4H-SiC, defect pair of titanium on the silicon site and a silicon vacancy, Si_h–Si_k site pair, M(q = -1) = 3 μ_B, M(q = -2) = 2 μ_B; r2SCAN (remark: the same atoms are lower as another defect; the spin is unsure); mass-weighted displacement ΔQ between the charge states (-1/-2): 0.76 amu^½ Å; largest displacement of an atom between the charge states (-1/-2): 0.06 Å
diamond cubic Si, defect pair of aluminum at a substitutional site and interstitial nickel, spin magnetic moments of 1 and 0 μB in charge states 0 and -1, respectively; r2SCAN; mass-weighted displacement ΔQ between the charge states (0/-1): 3.01 amu^½ Å; largest displacement of an atom between the charge states (0/-1): 0.37 Å